Calculated properties

Formula; Symmetry; Method; Remark; Alloy formation enthalpy from the Pm-3m parent compounds BaFeO3 and SrFeO3 [meV per atom]
BaSr2Fe3O9; P-3m1; r²SCAN+rVV10; doubtful: it includes the strain energy of another functional's geometry; 6.758